When ZrNb2Pd9 (1 1 2) (space group I4/mmm) is calculated with DFT-r2SCAN, the surface energy is 2.11 J/m^2.